Computed values

| Formula | Symmetry | Case | Method | Remark | E − E(R3 order, 46% unlike pairs) [meV per atom] |
|---|---|---|---|---|---|
| AlInSc2O6 | R3 | R3 ordering, 54% unlike pairs | DFT (PBE) | doubtful: it includes the strain energy of another functional's geometry | 4.258 |